First-principles data

CuLaTeS [P21/c, No. 14] by r2SCAN meta-GGA -> effective longitudinal optical phonon frequency 22 meV
AlIn2As3 [I-4m2, No. 119] by r2SCAN+rVV10 and r2SCAN -> effective longitudinal optical phonon frequency 32 meV
Ti2In2O7 [C2/m, No. 12] by r2SCAN meta-GGA -> effective longitudinal optical phonon frequency 75 meV
NbTaCu6Se8 [F-43m, No. 216] by r2SCAN meta-GGA -> effective longitudinal optical phonon frequency 32 meV
ordered AlSb0.75As0.25 [P-43m, No. 215] by r2SCAN+rVV10 and r2SCAN -> effective longitudinal optical phonon frequency 43 meV
ordered SnSe0.75S0.25 [Pm, No. 6] by r2SCAN+rVV10 and r2SCAN -> effective longitudinal optical phonon frequency 24 meV
ScGeTaO6 [P42nm] by r2SCAN meta-GGA -> effective longitudinal optical phonon frequency 86 meV
Sr3Si2P4 [C2/c, No. 15] by r2SCAN+rVV10 and r2SCAN -> effective longitudinal optical phonon frequency 31 meV
ordered MoSe1.5S0.5 [P-6m2, No. 187] by r2SCAN+rVV10 and r2SCAN -> effective longitudinal optical phonon frequency 37 meV
TiAg2BaS4 [I222, No. 23] by r2SCAN meta-GGA -> effective longitudinal optical phonon frequency 21 meV
ordered SnSe0.5S0.5 [Pmc21, No. 26] by r2SCAN+rVV10 and r2SCAN -> effective longitudinal optical phonon frequency 25 meV
Ba2OS [Pmn21, No. 31] by r2SCAN+rVV10 and r2SCAN -> effective longitudinal optical phonon frequency 39 meV
CuTb2KS4 [Cmcm, No. 63] by r2SCAN meta-GGA -> effective longitudinal optical phonon frequency 32 meV
InSbS [Cm, No. 8] by r2SCAN+rVV10 and r2SCAN -> effective longitudinal optical phonon frequency 25 meV
wurtzite MgTe by r2SCAN+rVV10 and r2SCAN -> effective longitudinal optical phonon frequency 36 meV
pyrochlore Sn2Tb2O7 by r2SCAN meta-GGA -> effective longitudinal optical phonon frequency 59 meV
chalcopyrite SnZnP2 by r2SCAN meta-GGA -> effective longitudinal optical phonon frequency 42 meV
ZnCu2SiSe2S2 [Fmm2, No. 42] by r2SCAN meta-GGA -> effective longitudinal optical phonon frequency 34 meV
LiAgV2O4F4 [P2/c] by r2SCAN meta-GGA -> effective longitudinal optical phonon frequency 61 meV
InCa3P3 [Pnma, No. 62] by r2SCAN meta-GGA -> effective longitudinal optical phonon frequency 34 meV
W2InAgO8 [P2/c, No. 13] by r2SCAN meta-GGA -> effective longitudinal optical phonon frequency 62 meV
sulvanite-type Cu3TaS4 [P-43m] by r2SCAN meta-GGA -> effective longitudinal optical phonon frequency 48 meV
PdGeSe3 [C2/m, No. 12] by r2SCAN+rVV10 and r2SCAN -> effective longitudinal optical phonon frequency 29 meV
Ca6SnO8 [Fm-3m] by r2SCAN meta-GGA -> effective longitudinal optical phonon frequency 70 meV
ZrCa2Se4 [Pbam, No. 55] by r2SCAN+rVV10 and r2SCAN -> effective longitudinal optical phonon frequency 23 meV
CaCN2 [R-3m, No. 166] by r2SCAN meta-GGA -> effective longitudinal optical phonon frequency 59 meV
Sc2TeSe2 [Immm, No. 71] by r2SCAN+rVV10 and r2SCAN -> effective longitudinal optical phonon frequency 34 meV
RhScF6 [R-3, No. 148] by r2SCAN meta-GGA -> effective longitudinal optical phonon frequency 70 meV
Zn2SiO4 [R-3] by r2SCAN meta-GGA -> effective longitudinal optical phonon frequency 63 meV
Sr3GeN3 [R-3, No. 148] by r2SCAN meta-GGA -> effective longitudinal optical phonon frequency 52 meV
In2PrCl5 [Pnma, No. 62] by r2SCAN+rVV10 and r2SCAN -> effective longitudinal optical phonon frequency 20 meV
Ag3SI [R3] by r2SCAN meta-GGA -> effective longitudinal optical phonon frequency 13 meV